Computed values

DFT-r2SCAN predicts that the point defect Vac(Ca) (q = 0) in Ca3Al2Ge2 (Immm) (4j site at (0.5, 0, 0.19), Ca-rich conditions) has a defect formation enthalpy ΔH_f of 2.31 eV. DFT-r2SCAN predicts that the point defect Vac(In) (q = 0) in Pt2In3 (P-3m1) (1a position, fractional coordinates 0, 0, 0, indium-rich environment) has a defect formation enthalpy ΔH_f of 1.54 eV. DFT-r2SCAN gives the point defect Vac(O) (q = 0) in YZnAsO (P4/nmm) (in the oxygen-rich limit) a defect formation enthalpy ΔH_f of 6.66 eV. DFT-r2SCAN gives the point defect Vac(Ni) (q = 0) in Co3NiSi8 (Pm-3m) (in the nickel-rich limit) a defect formation enthalpy ΔH_f of 2.45 eV. DFT-r2SCAN predicts that the point defect Vac(P) (q = 0) in Ca2FeAlPO3 (P4/nmm) (in the phosphorus-rich limit) has a defect formation enthalpy ΔH_f of 3.49 eV. r2SCAN+rVV10 predicts that the point defect Vac(Te) (q = 0) in ordered Mg0.5Zn0.5Te0.5Se0.5 (R3m) (in the tellurium-rich limit) has a defect formation enthalpy ΔH_f of 3.59 eV. DFT-r2SCAN predicts that the point defect Vac(Er) (q = 0) in Er5Tl3 (P63/mcm) (4d site at (1/3, 2/3, 0), Er-rich limit) has a defect formation enthalpy ΔH_f of 2.37 eV. r2SCAN+rVV10 gives a neutral I vacancy in BaHI (P4/nmm) (I-rich) a defect formation enthalpy ΔH_f of 3.72 eV.